DFT results

## TaMn3Pd12 (P4/mmm)
SevenNet-0 (machine-learned potential) results
volume per atom: 15.4 Å³ per atom